| crystal | system | functional | remark | result |
|---|---|---|---|---|
| HCl-mediated Si–O bond scission in the SiO2 model cluster Si(OH)2F-OSi(OH)3 in water | with 3 extra water molecules treated explicitly, 1 mol L⁻¹ preassembled etchant, via an associative pathway | LC-ωPBE-D3(BJ)/SMD//B3LYP-D4 | this method missed its lab check | Gibbs energy of the reactant complex relative to the separated reactants (25 °C) 1.0 kJ/mol; Gibbs energy of the intermediate relative to the separated reactants (adduct, 25 °C) 73.3 kJ/mol; Gibbs energy of the second transition state relative to the separated reactants (Si-O breaks, 25 °C) 84.1 kJ/mol; Gibbs energy of the product complex relative to the separated reactants (25 °C) 59.0 kJ/mol |
| HF2⁻-induced splitting of the Si–Si linkage in SiH(SiH3)2-SiH3 (a molecular model of silicon) in water with NH4⁺ present | with 3 extra water molecules treated explicitly, 1 mol L⁻¹ preassembled etchant, via an associative pathway | ωB97M-V/SMD//B3LYP-D4 | this method missed its lab check | Gibbs energy of the reactant complex relative to the separated reactants (25 °C) 27.2 kJ/mol; Gibbs energy of the first transition state relative to the separated reactants (Si-F forms, 25 °C) 85.9 kJ/mol; Gibbs energy of the intermediate relative to the separated reactants (adduct, 25 °C) 73.2 kJ/mol; Gibbs energy of the second transition state relative to the separated reactants (Si-Si breaks and 2 H transfers, 25 °C) 122.9 kJ/mol; Gibbs energy of the product complex relative to the separated reactants (25 °C) -46.8 kJ/mol |
| hydrolytic cleavage of the Si-Si bond of SiHF2-SiH3 in liquid water (cluster model for Si) | in neat water with 3 additional explicit waters, associative route | ωB97M-V/SMD//B3LYP-D4 | this method missed its lab check | Gibbs energy of the reactant complex relative to the separated reactants (25 °C) 16.8 kJ/mol; Gibbs energy of the first transition state relative to the separated reactants (Si-O forms and 2 H transfers, 25 °C) 48.9 kJ/mol; Gibbs energy of the intermediate relative to the separated reactants (adduct, 25 °C) 24.6 kJ/mol; Gibbs energy of the second transition state relative to the separated reactants (Si-Si breaks and 3 H transfers, 25 °C) 84.0 kJ/mol; Gibbs energy of the product complex relative to the separated reactants (25 °C) -108.2 kJ/mol |
| aqueous-phase hydrolysis of the Si-N linkage by H3O⁺ in the Si(NH2)3-N(CH3)SiH3 cluster representing SiCN | 3 additional explicit H₂O, etchant at 1 mol L⁻¹, associative reaction path | r²SCAN-D4/SMD//B3LYP-D4 | this method missed its lab check | Gibbs energy of the reactant complex relative to the separated reactants (25 °C) -29.1 kJ/mol; Gibbs energy of the first transition state relative to the separated reactants (Si-O forms, 25 °C) -8.6 kJ/mol; Gibbs energy of the first intermediate relative to the separated reactants (adduct, 25 °C) -25.2 kJ/mol; Gibbs energy of the second transition state relative to the separated reactants (H transfer, 25 °C) -11.0 kJ/mol; Gibbs energy of the second intermediate relative to the separated reactants (adduct, 25 °C) -15.2 kJ/mol; Gibbs energy of the third transition state relative to the separated reactants (2 H transfers, 25 °C) -13.1 kJ/mol |
| aqueous cleavage of the Si-Si bond of Si(SiH3)(PH2)(OH)-SiH3 (a cluster model of silicon with phosphorus) by F⁻ | 3 additional explicit H₂O, etchant at 1 mol L⁻¹, associative reaction path | r²SCAN-D4/SMD//B3LYP-D4 | this method missed its lab check | Gibbs energy of the reactant complex relative to the separated reactants (25 °C) 18.0 kJ/mol; Gibbs energy of the first transition state relative to the separated reactants (Si-F forms, 25 °C) 37.1 kJ/mol; Gibbs energy of the first intermediate relative to the separated reactants (adduct, 25 °C) 28.5 kJ/mol; Gibbs energy of the second transition state relative to the separated reactants (Si-Si breaks, 25 °C) 69.9 kJ/mol; Gibbs energy of the second intermediate relative to the separated reactants (with the bond broken and a new group on the center, 25 °C) 45.7 kJ/mol; Gibbs energy of the third transition state relative to the separated reactants (H transfer, 25 °C) 43.3 kJ/mol |
| the aqueous cleavage of the Si-N bond of Si(NH2)2-NH in the ring Si(NH2)2NH(SiH2NH)2 (a cluster model of silicon nitride) by F⁻ | 3 further explicit waters, etchant at 1 mol/L, associative path | ωB97M-V/SMD//B3LYP-D4 | this method missed its lab check | Gibbs energy of the reactant complex relative to the separated reactants (25 °C) 27.9 kJ/mol; Gibbs energy of the first intermediate relative to the separated reactants (adduct, 25 °C) 50.2 kJ/mol; Gibbs energy of the second transition state relative to the separated reactants (H transfer, 25 °C) 77.0 kJ/mol; Gibbs energy of the second intermediate relative to the separated reactants (adduct, 25 °C) 71.2 kJ/mol; Gibbs energy of the third intermediate relative to the separated reactants (adduct, 25 °C) 71.8 kJ/mol; Gibbs energy of the third transition state relative to the separated reactants (Si-N breaks, 25 °C) 78.5 kJ/mol |
| breaking of the silicon–silicon bond in SiH3-SiH3 (a molecular model of silicon) by the HF2⁻ ion in water | 3 additional explicit H₂O, etchant at 1 mol L⁻¹, associative reaction path | PBE0-D3(BJ)/SMD//B3LYP-D4 | this method missed its lab check | Gibbs energy of the reactant complex relative to the separated reactants (25 °C) 27.8 kJ/mol; Gibbs energy of the first transition state relative to the separated reactants (Si-F forms and 2 H transfers, 25 °C) 67.5 kJ/mol; Gibbs energy of the first intermediate relative to the separated reactants (adduct, 25 °C) 60.9 kJ/mol; Gibbs energy of the second intermediate relative to the separated reactants (with the bond broken and a new group on the center, 25 °C) 100.3 kJ/mol; Gibbs energy of the third intermediate relative to the separated reactants (with the bond broken and a new group on the center, 25 °C) 96.6 kJ/mol; Gibbs energy of the product complex relative to the separated reactants (25 °C) -51.1 kJ/mol |
| H3PO4-mediated Si–N bond cleavage in the Si(NHSiH3)2(NH2)-NHSiH3 cluster model of SiN_x in water | 3 additional explicit H₂O, etchant at 1 mol L⁻¹, associative reaction path | ωB97M-V/C-PCM//B3LYP-D4 | this method missed its lab check | Gibbs energy of the reactant complex relative to the separated reactants (25 °C) -5.6 kJ/mol; Gibbs energy of the first transition state relative to the separated reactants (Si-O forms, 25 °C) 30.7 kJ/mol; Gibbs energy of the first intermediate relative to the separated reactants (adduct, 25 °C) -14.3 kJ/mol; Gibbs energy of the second transition state relative to the separated reactants (H transfer, 25 °C) -9.6 kJ/mol; Gibbs energy of the second intermediate relative to the separated reactants (adduct, 25 °C) -9.6 kJ/mol; Gibbs energy of the third transition state relative to the separated reactants (Si-N breaks, 25 °C) 3.8 kJ/mol |
| H3PO4-aided aqueous reaction of water with the SiCN model cluster Si(NH2)3-NHCH3 that breaks the Si–N bond | 3 additional explicit H₂O, etchant at 1 mol L⁻¹, associative reaction path | PBE0-D3(BJ)/SMD//B3LYP-D4 | this method missed its lab check | Gibbs energy of the reactant complex relative to the separated reactants (25 °C) -37.6 kJ/mol; Gibbs energy of the first transition state relative to the separated reactants (Si-O forms, 25 °C) -7.0 kJ/mol; Gibbs energy of the first intermediate relative to the separated reactants (adduct, 25 °C) -38.0 kJ/mol; Gibbs energy of the second transition state relative to the separated reactants (2 H transfers, 25 °C) -37.3 kJ/mol; Gibbs energy of the second intermediate relative to the separated reactants (adduct, 25 °C) -90.4 kJ/mol; Gibbs energy of the third transition state relative to the separated reactants (Si-N breaks, 25 °C) -47.5 kJ/mol |
| oxidative attack of aqueous HO2⁻ on the Ge–Si bond of the GeH(SiH3)F–SiH3 cluster model of SiGe | 3 more waters included explicitly, 1 mol dm⁻³ etchant, oxidation proceeds stepwise | r²SCAN-D4/SMD//B3LYP-D4 | this method missed its lab check | Gibbs energy of the reactant complex relative to the separated reactants (25 °C) 13.4 kJ/mol; Gibbs energy of the first intermediate relative to the separated reactants (adduct, 25 °C) 14.6 kJ/mol; Gibbs energy of the second intermediate relative to the separated reactants (with the bond whole, 25 °C) -1.5 kJ/mol; Gibbs energy of the third transition state relative to the separated reactants (Ge-O forms, Ge-Si breaks, O-O breaks and H transfer, 25 °C) -5.5 kJ/mol; Gibbs energy of the product complex relative to the separated reactants (25 °C) -456.3 kJ/mol |
| cleavage of the Si–N bond by aqueous HF2⁻ in the Si(OH)3-NHSi(CH3)3 cluster model of SiCN | 3 additional explicit H₂O, etchant at 1 mol L⁻¹, associative reaction path | r²SCAN-D4/SMD//B3LYP-D4 | this method missed its lab check | Gibbs energy of the reactant complex relative to the separated reactants (25 °C) 4.6 kJ/mol; Gibbs energy of the first transition state relative to the separated reactants (Si-F forms, 25 °C) 38.1 kJ/mol; Gibbs energy of the intermediate relative to the separated reactants (adduct, 25 °C) -9.8 kJ/mol; Gibbs energy of the second transition state relative to the separated reactants (Si-N breaks, 25 °C) -2.2 kJ/mol; Gibbs energy of the product complex relative to the separated reactants (25 °C) -39.6 kJ/mol |
| Si-O scission by NH2O⁻(aq) in Si(CH3)3-OSi(OH)3 (silylated oxide/low-k cluster model) | 3 additional explicit H₂O, etchant at 1 mol L⁻¹, associative reaction path | LC-ωPBE-D3(BJ)/SMD//B3LYP-D4 | this method missed its lab check | Gibbs energy of the reactant complex relative to the separated reactants (25 °C) -24.2 kJ/mol; Gibbs energy of the first transition state relative to the separated reactants (Si-O forms, 25 °C) 72.4 kJ/mol; Gibbs energy of the intermediate relative to the separated reactants (adduct, 25 °C) 49.5 kJ/mol; Gibbs energy of the second transition state relative to the separated reactants (Si-O breaks, 25 °C) 66.9 kJ/mol; Gibbs energy of the product complex relative to the separated reactants (25 °C) 15.2 kJ/mol |
| aqueous cleavage of the Ge-Si bond of GeH-Si at a corner of a ten-atom cage cut from silicon and capped with H, as on a (111) face, with Si elsewhere (a cluster model of SiGe) by HF2⁻ | 3 extra explicit H2O, [etchant] = 1 M, direct route, no adduct | r²SCAN-D4/SMD//B3LYP-D4 | this method missed its lab check | Gibbs energy of the reactant complex relative to the separated reactants (25 °C) 28.5 kJ/mol; Gibbs energy of the transition state relative to the separated reactants (Ge-F forms, Ge-Si breaks and H transfer, 25 °C) 168.8 kJ/mol; Gibbs energy of the product complex relative to the separated reactants (25 °C) 48.2 kJ/mol |
| the aqueous cleavage of the Si-O bond of Si(OH)2F-OSiH3 (a cluster model of SiO2) by water (helped by acetic acid) | 3 further explicit waters, etchant at 1 mol/L, associative path | ωB97M-V/C-PCM//B3LYP-D4 | this method missed its lab check | Gibbs energy of the reactant complex relative to the separated reactants (25 °C) 15.4 kJ/mol; Gibbs energy of the first transition state relative to the separated reactants (Si-O forms, 25 °C) 44.5 kJ/mol; Gibbs energy of the first intermediate relative to the separated reactants (adduct, 25 °C) 35.8 kJ/mol; Gibbs energy of the second transition state relative to the separated reactants (2 H transfers, 25 °C) 59.6 kJ/mol; Gibbs energy of the second intermediate relative to the separated reactants (adduct, 25 °C) 60.9 kJ/mol; Gibbs energy of the third intermediate relative to the separated reactants (adduct, 25 °C) 55.2 kJ/mol |
| breaking of the Ge–H bond in Ge(OH)3-H by aqueous HF2⁻ | 3 additional explicit H₂O, etchant at 1 mol L⁻¹, associative reaction path | LC-ωPBE-D3(BJ)/SMD//B3LYP-D4 | this method missed its lab check | Gibbs energy of the reactant complex relative to the separated reactants (25 °C) 16.7 kJ/mol; Gibbs energy of the first transition state relative to the separated reactants (Ge-F forms, 25 °C) 40.7 kJ/mol; Gibbs energy of the intermediate relative to the separated reactants (adduct, 25 °C) 34.3 kJ/mol; Gibbs energy of the second transition state relative to the separated reactants (Ge-H breaks and H transfer, 25 °C) 121.6 kJ/mol; Gibbs energy of the product complex relative to the separated reactants (25 °C) -19.8 kJ/mol |
| the aqueous cleavage of the Si-N bond of Si(OH)-NH at a corner of the cage Si4(NH)6, whose other corners bear H (a cluster model of silicon nitride) by HF | 3 further explicit waters, etchant at 1 mol/L, associative path | LC-ωPBE-D3(BJ)/SMD//B3LYP-D4 | this method missed its lab check | Gibbs energy of the reactant complex relative to the separated reactants (25 °C) -8.3 kJ/mol; Gibbs energy of the first transition state relative to the separated reactants (Si-F forms, 25 °C) 8.9 kJ/mol; Gibbs energy of the intermediate relative to the separated reactants (adduct, 25 °C) -53.4 kJ/mol; Gibbs energy of the second transition state relative to the separated reactants (Si-N breaks, 25 °C) -43.8 kJ/mol; Gibbs energy of the product complex relative to the separated reactants (25 °C) -106.2 kJ/mol |